{"formula": "Ga3Al2P4Sb", "sg": "R3m", "case": "(11-20) surface, 7.9 Å film", "xc": "SCAN+rVV10", "electron affinity [eV]": 4.17}
{"formula": "Ag2CdGeSe3Te", "sg": "Cm", "case": "(010) surface, 16.8 Å film", "xc": "DFT-LDA", "electron affinity [eV]": 5.13}